Calculated properties

Formula	Symmetry	System	Theory	Remark	Result
the aqueous cleavage of the Ga-O bond of Ga(OH)2(H2O)-OSi(OH)3 (a cluster model of a silicate of Ga) by water	-	3 further explicit waters, in pure water, hydrolysis	ωB97M-V/C-PCM//B3LYP-D4	this method missed its lab check; the change with temperature is unreliable; rough, as its top isn't a saddle; the metal has fewer neighbors than in many solids, so may react far more easily than its film; the metal may hold too few waters; ωB97M-V's barriers on metals are below measured ones; forms with a further bridge, which can be much lower, were left out	log10 of the Eyring rate per bond in s⁻¹ (80 °C, in pure water) 7.9; log10 of the Eyring rate per bond in s⁻¹ (160 °C, in pure water) 7.9
reaction Ru(cod)* → Ru* + cod* on Ru(0001)	-	cod: 1,5-cyclooctadiene	rev-vdW-DF2	this method missed its lab check; DFT didn't follow the whole path	activation barrier from the adsorbed reactant 1.40 eV
gas-phase reaction RhCl3 + HCOOH → Rh(HCOO)Cl2 + HCl	-	-	PW6B95-D3(BJ)//ωB97X-D3(BJ)	the same calculation in ωB97M-V missed its lab check on activation energies; a ground state's spin is unsure	activation enthalpy at 298 K (from separated reactants, triplet path) -12.2 kJ/mol
HfZrO4	Pc	La on Hf's site, polar orthorhombic phase, Hf and Zr in alternate (001) planes, charge +1, spin 1, about C1 symmetry, nucleus: Hf with 7 O at 2.01 to 2.24 Å, 2.2 Å from the atom with the most spin	HSE06	a lower, rearranged state exists; the defect's images may have set the spin's place; the isotropic part lacks core polarization	principal ¹⁷⁷Hf hyperfine value (smallest in size) -10.7 MHz; principal ¹⁷⁷Hf hyperfine value (middle in size) -11.2 MHz; principal ¹⁷⁷Hf hyperfine value (largest in size) -12.1 MHz
monoclinic HfO2	P21/c	interstitial O, charge -1, spin 1/2, about C1 symmetry, nucleus: O with 3 Hf at 2.04 to 2.14 Å, 2.51 Å from the atom with the most spin	HSE06	this charge is never the stable one	isotropic ¹⁷O hyperfine coupling a -8.56 MHz; axial ¹⁷O hyperfine coupling b (A∥ = a + 2b) -5.92 MHz; quadrupole coupling eQVzz/h of ¹⁷O 1.05 MHz; field-gradient asymmetry η 0.80; net spin on the atom (in its Voronoi cell) 0.032 electrons; net s spin on the atom (in its PAW sphere) 0.001 electrons
gaseous WBr4	-	10 Pa in 100 Pa of N2	unimolecular rate theory on ωB97M-V//PBE0-D3(BJ)	this method missed its lab check on main-group rates	log10 of an upper bound on the total one-step unimolecular decomposition rate in s⁻¹ (100 °C) -24.5; log10 of an upper bound on the total one-step unimolecular decomposition rate in s⁻¹ (200 °C) -16.1; log10 of an upper bound on the total one-step unimolecular decomposition rate in s⁻¹ (300 °C) -10.9; log10 of an upper bound on the total one-step unimolecular decomposition rate in s⁻¹ (400 °C) -7.4; temperature at which an upper bound on the total one-step unimolecular decomposition rate reaches 0.01 s⁻¹ 660 °C
layered hexagonal (held flat) AlN with Hf on 18.8% of the cation sites and compensating vacancies on 6.25% of the cation sites	-	stress-free, one quasi-random Al36Hf9N48 cell	r2SCAN+rVV10	not checked against measurements	energy relative to the wurtzite phase 88.9 meV per formula unit
amorphous In-Ga-Zn oxide (In:Ga:Zn = 3:1:1)	-	O atom (neighbours Ga at 1.86 Å (which has 4 O), In at 2.14 Å (6 O), In at 2.19 Å (6 O), In at 2.39 Å (4 O); 3.27 Å from the defect) at an O vacancy holding one H (charge -1; as H on metal; the missing O was bonded to 2 In and 2 Zn; nearest metals Zn at 2.0 Å, In at 2.3 Å, In at 2.4 Å, Ga at 2.5 Å and Zn at 2.6 Å)	r2SCAN	such values missed their lab check; a learned potential made the glass; it may ionize in a larger cell; metals trap two of the electrons, and in HSE06 such forms are almost never as stable as charge +1	quadrupole coupling C_Q of ¹⁷O 2.76 MHz; field-gradient asymmetry η 0.77
clean GaN (11-20)	-	reaction In (adatom) + Ga (top layer) → In (top layer) + Ga (adatom) (an adatom's exchange into the top layer), 1.14 nm² cell	transition-state theory on r2SCAN+rVV10	not checked against measurements; its electronic state is in doubt	log10 of the rate constant of crossing the barrier in s⁻¹ (700 °C) 1.5; log10 of the rate constant of crossing the barrier in s⁻¹ (900 °C) 3.5; log10 of the rate constant of crossing the barrier in s⁻¹ (1100 °C) 4.8
Al(N(CH3)2)Br(ads) → Al(N(CH3)2)(ads) + Br(ads) on γ-TiAl(110) (Al termination)	-	-	harmonic transition-state theory on rev-vdW-DF2	this method missed its lab check on barriers	log10 of the forward rate constant in s⁻¹ (200 °C) 4.8; log10 of the forward rate constant in s⁻¹ (300 °C) 6.2; log10 of the forward rate constant in s⁻¹ (400 °C) 7.1; log10 of the backward rate constant in s⁻¹ (300 °C, per site at unit coverages) 12.7
bare TiN(100)	-	reaction RuCp2 → C10H9Ru* + H* (by C-H scission, with the H going to the surface's N; RuCp2 = bis(cyclopentadienyl)ruthenium) at a full inhibitor layer of acetylacetone (enol) (bound by Hacac → C5H7O2* + ½ H2; 3.4 per nm²), less one molecule per cell,, 1.78 nm² cell, gas at 10 Pa	transition-state theory on r2SCAN+rVV10	not checked against measurements; the product can fall back, so it assumes a further step that takes 1 s; with estimated vibrations	log10 of the net rate per site in s⁻¹, ignoring competing reactions (150 °C) -26.3; log10 of the net rate per site in s⁻¹, ignoring competing reactions (250 °C) -23.6; log10 of the net rate per site in s⁻¹, ignoring competing reactions (350 °C) -21.7
Co diffusion in fcc Cu (bulk)	-	-	r2SCAN	this method missed its lab check	energy of the substitutional Co above the most stable state of Co there 0.00 eV; energy of the pair of substitutional Co and a vacancy on Cu sites above the most stable state of Co there 1.15 eV
rhodium thermal ALD on the Rh(211) surface by alternating Rh(CH2CHCH2)(CO)2 and H2 pulses	-	doses: 10 Pa for 2 s then 100 Pa for 10 s, with 5 s purges	a mean-field microkinetic model on rev-vdW-DF2 (worse than guessing on published processes)	this model missed its lab check; every site acts as a step edge in the model; the precursor already loosens a ligand as it lands; the model has no sink for the precursor's carbon, so any that stays limits growth; self-limited growth, with solid C favoured	net Rh growth per cycle (200 °C) 3.8 atoms/nm²
amorphous SiO2 bearing 4.1 Si-CH3 per nm², with adsorbed SiH4	-	coverage 0.69 per nm², intact	RPBE-D3//r2SCAN+rVV10	not checked against measurements; one small patch, and a learned potential made the glass	adsorption energy (negative if bound) -0.31 eV
wurtzite ZnO with Li on 25% of the cation sites and B on 25% of the cation sites	-	stress-free, one quasi-random Zn24Li12B12O48 cell	HSE06	not checked against measurements	static permittivity perpendicular to c (at fixed strain) 8.15; static permittivity along c (at fixed strain) 10.07
gas-phase reaction Zn(C2H5)F → ZnF + C2H5	-	-	PBE0-D3(BJ)	not checked against measurements	reaction enthalpy at 298 K 281.0 kJ/mol; reaction entropy at 298 K and 1 bar 168 J/(mol K)
Al(CH3CH(CH2)CH3)3(ad) + ScBr3(ad) → Al(CH3CH(CH2)CH3)3Br(ad) + ScBr2(ad) on Al3Sc(111) (Al/Sc-terminated)	-	-	r2SCAN+rVV10//rev-vdW-DF2	the same calculation in rev-vdW-DF2 missed its lab check; no saddle was found on the path	energy of the proposed path's top above the separately adsorbed reactants 1.32 eV
zincite (ZnO)	-	Pd atom occupying a Zn lattice site	r2SCAN with HSE06 band edges	less sure for a partly filled d or f shell; the host's gap may be too narrow	transition level above valence band (+1/0) 1.45 eV; transition level below conduction band (+1/0) 1.10 eV
O2-for-S substitution in a free-standing octahedral (1T) HfS2 monolayer	-	-	rev-vdW-DF2	depends on the cell's size; one charge is never the lowest in HSE06 (negative U); such values missed their lab check	transition level above valence band (0/-1) 1.18 eV; transition level below conduction band (0/-1) 0.04 eV; transition level relative to the vacuum level (0/-1) -5.34 eV
cubic GaP	-	W interstitial defect	r2SCAN with HSE06 band edges	a lower state may be missing	zero phonon line (electron capture at charge +1) 1.22 eV; relaxation energy (electron capture at charge +1) 0.17 eV; mean phonon energy (electron capture at charge +1) 30 meV; lower bound on the Huang Rhys factor (electron capture at charge +1) 5.6; classical barrier to nonradiative capture (electron capture at charge +1) 1.66 eV; emission width at 300 K (electron capture at charge +1) 0.23 eV
bare RuAl(110) surface	-	surface Al atom (bonded to 6 Ru and 2 Al, and to Hf of the adsorbate; 0.3 Å below the adsorbate-free surface's top heavy atom) beside intact adsorbed HfCl4, coverage 1.00 per nm²	RPBE ΔSCF on r2SCAN+rVV10 geometries	its lab check passed, but had no case like this; its calibration, in a metal, may not carry over; at best metastable, as a reacted form is lower	core-level Al 2p3/2 binding energy (from the Fermi level, calibrated to one measured line) 71.28 eV
Ni2Si	Pnma	F trapped at a vacancy of Ni, the lowest of the inequivalent Ni sites, F next to 1 Si, including the vacancy's formation, F taken from HF with release of H2, removed Ni referred to the pure element	PBEsol on rescaled r2SCAN geometries	not checked against measurements	solution energy (without zero-point energy) 3.31 eV; solution energy (with zero-point energy from r2SCAN) 3.25 eV
gas-phase dissociation CuCp(SMe2)⁺ → Cu(SMe2)⁺ + Cp	-	-	ωB97M-V//ωB97X-D3(BJ)	not checked against measurements	dissociation energy at 0 K 2.11 eV
gas-phase dissociative electron attachment e⁻ + MoMeF2 → MoMeF⁻ + F	-	-	r2SCAN-D4//ωB97X-D3(BJ)	not checked against measurements; a ground state's spin is unsure	thermochemical threshold energy at 0 K 4.57 eV